Simulation summary

chromium-doped Hf₀.₅Zr₀.₅O₂ in the polar Pca2_1 phase, Cr on 12.5% of cation sites with compensating V_O on 3.12% of O sites (zero stress, single Hf₁₄Zr₁₄Cr₄O₆₂ SQS, single domain, axis 1 ∥ long axis, axis 3 ∥ P (fluorite reference)) was studied in PBEsol (remark: not checked against measurements), where its C11 equals 308 GPa, its C22 equals 355 GPa, its C33 equals 334 GPa, its C23 equals 120 GPa, its C13 equals 97 GPa and its C12 equals 131 GPa.
Within LDA, Hf-doped wurtzite AlN with Hf on 18.8% of cation sites and charge-compensating vacancies on 6.25% of cation sites (single-domain, fully relaxed Al₃₆Hf₉N₄₈ supercell, one special quasi-random structure) (remark: not checked against measurements) is found to have a C11 of 302 GPa, a C12 of 136 GPa, a C13 of 116 GPa, a C33 of 216 GPa and a C44 of 92 GPa.
Within PBEsol, lutetium-doped HfO₂ in the polar Pca2_1 phase, Lu on 12.5% of cation sites with compensating V_O on 3.12% of O sites (zero stress, single Hf₂₈Lu₄O₆₂ SQS, single domain, axis 1 ∥ long axis, axis 3 ∥ P (fluorite reference)) (remark: not checked against measurements) is found to have a C11 of 337 GPa, a C22 of 375 GPa, a C33 of 380 GPa, a C23 of 130 GPa, a C13 of 113 GPa and a C12 of 145 GPa.
Within LDA, Pca2₁ Hf₀.₅Zr₀.₅O₂ with 6.25% Ce on the cation sites ((111) thin film under +2% epitaxial strain, equal biaxial, one Hf₁₅Zr₁₅Ce₂O₆₄ SQS supercell, single-domain, Cartesian 1 along the longest lattice vector of the polar cell, 3 along +P with fluorite as the zero of polarization) (remark: not checked against measurements) is found to have a C11 of 344 GPa, a C22 of 383 GPa, a C33 of 373 GPa, a C23 of 126 GPa, a C13 of 107 GPa and a C12 of 134 GPa.
polar orthorhombic (Pca21) ZrO2 with Sr on 3.12% of the cation sites and compensating vacancies on 1.56% of the O sites ((001) film at -3% biaxial strain, one quasi-random Zr31SrO63 cell, single domain, axis 1 the long one and 3 along the polarization as counted from fluorite) was studied in PBEsol (remark: not checked against measurements), where its C11 equals 426 GPa, its C22 equals 343 GPa, its C33 equals 385 GPa, its C23 equals 144 GPa, its C13 equals 141 GPa and its C12 equals 201 GPa.
Within r²SCAN+rVV10, Pca2₁ ZrO₂ with 6.25% Sn on the cation sites (zero stress, single Zr₃₀Sn₂O₆₄ SQS, single domain, axis 1 ∥ long axis, axis 3 ∥ P (fluorite reference)) (remark: not checked against measurements) is found to have a C11 of 334 GPa, a C22 of 379 GPa, a C33 of 366 GPa, a C23 of 118 GPa, a C13 of 88 GPa and a C12 of 128 GPa.
wurtzite GaN with Mg on 8.33% of the cation sites and Zr on 8.33% of the cation sites (stress-free, one quasi-random Ga40Mg4Zr4N48 cell, single domain) was studied in r²SCAN+rVV10 (remark: not checked against measurements), where its C11 equals 320 GPa, its C12 equals 136 GPa, its C13 equals 107 GPa, its C33 equals 322 GPa and its C44 equals 85 GPa.
Within r2SCAN, wurtzite GaN ((0001) film at -2% biaxial strain, single domain) (remark: not checked against measurements) is found to have a C11 of 397 GPa, a C12 of 164 GPa, a C13 of 104 GPa, a C33 of 443 GPa and a C44 of 94 GPa.
polar orthorhombic ZrO₂ doped with 6.25% Y (cation-site basis) with both compensating (1.56%) and uncompensated (3.12%) vacancies on the O sites (zero stress, single Zr₃₀Y₂O₆₁ SQS, single domain, axis 1 ∥ long axis, axis 3 ∥ P (fluorite reference)) was studied in LDA (remark: not checked against measurements), where its C11 equals 370 GPa, its C22 equals 363 GPa, its C33 equals 344 GPa, its C23 equals 126 GPa, its C13 equals 130 GPa and its C12 equals 158 GPa.
Within r2SCAN, wurtzite-type AlN with zinc substituted on 16.7% and silicon on 16.7% of the cation sites ((0001) layer biaxially strained by -3%, one quasi-random Al₃₂Zn₈Si₈N₄₈ structure, one polar domain) (remark: not checked against measurements) is found to have a C11 of 441 GPa, a C12 of 180 GPa, a C13 of 113 GPa, a C33 of 464 GPa and a C44 of 101 GPa.
Al₀.₇₅Sc₀.₂₅N (wurtzite), La content 8.33% of cation sites ((0001) layer biaxially strained by +2%, one quasi-random Al₃₂Sc₁₂La₄N₄₈ structure, one polar domain) was studied in LDA (remark: not checked against measurements), where its C11 equals 252 GPa, its C12 equals 132 GPa, its C13 equals 125 GPa, its C33 equals 183 GPa and its C44 equals 91 GPa.
wurtzite AlN with Zn on 8.33% of the cation sites and Zr on 8.33% of the cation sites (stress-free, one quasi-random Al40Zn4Zr4N48 cell, single domain) was studied in LDA (remark: not checked against measurements), where its C11 equals 351 GPa, its C12 equals 148 GPa, its C13 equals 122 GPa, its C33 equals 310 GPa and its C44 equals 99 GPa.
polar orthorhombic ZrO₂ (space group Pca2_1) with 12.5% of the cations replaced by Y and 12.5% by Nb (zero stress, single Zr₂₄Y₄Nb₄O₆₄ SQS, single domain, axis 1 ∥ long axis, axis 3 ∥ P (fluorite reference)) was studied in LDA (remark: not checked against measurements), where its C11 equals 369 GPa, its C22 equals 375 GPa, its C33 equals 349 GPa, its C23 equals 127 GPa, its C13 equals 118 GPa and its C12 equals 153 GPa.
indium-doped Hf₀.₅Zr₀.₅O₂ in the polar Pca2_1 phase, In on 12.5% of cation sites with compensating V_O on 3.12% of O sites (zero stress, single Hf₁₄Zr₁₄In₄O₆₂ SQS, single domain, axis 1 ∥ long axis, axis 3 ∥ P (fluorite reference)) was studied in LDA (remark: not checked against measurements; the polar phase is strongly distorted), where its C11 equals 347 GPa, its C22 equals 409 GPa, its C33 equals 408 GPa, its C23 equals 147 GPa, its C13 equals 120 GPa and its C12 equals 149 GPa.
polar orthorhombic ZrO₂ (space group Pca2_1) with 3.12% of the cations replaced by In and 3.12% by Nb (zero stress, single Zr₃₀InNbO₆₄ SQS, single domain, axis 1 ∥ long axis, axis 3 ∥ P (fluorite reference)) was studied in HSE06 (remark: not checked against measurements), where its C11 equals 329 GPa, its C22 equals 396 GPa, its C33 equals 390 GPa, its C23 equals 128 GPa, its C13 equals 92 GPa and its C12 equals 125 GPa.
Within r²SCAN+rVV10, polar orthorhombic HfO₂ doped with 6.25% Sc (cation-site basis) with both compensating (1.56%) and uncompensated (3.12%) vacancies on the O sites (zero stress, single Hf₃₀Sc₂O₆₁ SQS, single domain, axis 1 ∥ long axis, axis 3 ∥ P (fluorite reference)) (remark: not checked against measurements) is found to have a C11 of 381 GPa, a C22 of 388 GPa, a C33 of 382 GPa, a C23 of 130 GPa, a C13 of 117 GPa and a C12 of 152 GPa.